Calculated properties

r2SCAN+rVV10 gives the reaction N-H* + HfCp(NMe2)3 → N-Hf(C5H5)(NMe2)2* + HNMe2 (HfCp(NMe2)3 = (cyclopentadienyl)tris(dimethylamido)hafnium) at a full inhibitor layer of butylamine (bound by BuNH2 → C4H11N*; 1.7 per nm²) on a-Si3N4 with 4.3 NH2/nm² and 4.3 NH/nm² (lateral cell area: 1.16 nm²) (remark: not checked against measurements; its edge-sharing tetrahedra may be unusually reactive; one patch of a glass that a learned potential made; the separated products may be too high; the slab has a lower form) a reaction energy (from the separated reactants to the separated products) of -0.59 eV.
rev-vdW-DF2//r2SCAN+rVV10 gives the reaction [C2H5O]* + MoCl5 → Cl* + [C2H5O]MoCl4 at a full inhibitor layer of ethanol (bound by EtOH → C2H5O* + ½ H2; 6.7 per nm²) on bare (110) face of tungsten (lateral cell area: 1.48 nm²) (remark: not checked against measurements; other bonds change too; the separated products may be too high) a reaction energy (from the separated reactants to the separated products) of -0.53 eV.